DFT results

monoclinic Na₃H₃I₂ClBr₃ (Cm) by PET-OMat-S+D3(BJ) (machine-learned potential) -> volume 27.2 Å³/atom
rhombohedral Ti₃Mo₃IrAl (R3) by r2SCAN -> calculated bandgap 0.00 eV